Calculated properties

Formula & Space group & System & Method & Electron affinity [eV] \\
\hline
Mg$_{2}$SeTe & No. 122 & (110) surface, 4.4 Å film & r2SCAN & 2.9 \\